Calculated properties

When a Zn atom (bonded to 3 O at 1.81 to 2.04 Å) in reduced-density amorphous InGaZnO4 (ρ = 5.53 g cm⁻³) (melt-quench model no. 3, without defects) is calculated with HSE06 on r2SCAN geometries (remark: such values missed their lab check; a learned potential made the glass), the QCC C_Q for Zn-67 is 54.1 MHz.